DFT results

Compound & Space group & Theory & Energy separation ΔE to the next valence band [eV] \\
\hline
Sr2Pa(SH)S4 & Cmc21 & DFT-r2SCAN & 0.00 \\
Bi2Sn3S8 & C2/m & r2SCAN+rVV10 & 1.05 \\
Pb3Sb2Te2S4 & R-3m & r2SCAN+rVV10 & 0.56 \\
HgCu$_2$SiSe$_4$ & I-42m & DFT-r2SCAN & 0.00 \\
C5H7BrO2 & P212121 & r2SCAN+rVV10 & 0.00 \\
AuLaSrS$_3$ & Cmcm & DFT-r2SCAN & 0.00 \\
NaGaP2Se6 & P-31c & r2SCAN+rVV10 & 0.00 \\
Ca$_2$O$_3$H$_2$ & P-3m1 & r2SCAN+rVV10 & 0.00 \\
anhydrous sodium thiosulfate & P2$_1$/c & DFT-r2SCAN & 0.00 \\
Ta$_2$SrBaO$_7$ & Immm & DFT-r2SCAN & 0.02 \\
CH5ClN6 & P21/c & r2SCAN+rVV10 & 0.00 \\
TiCa$_2$O$_4$ & I4/mmm & DFT-r2SCAN & 0.27 \\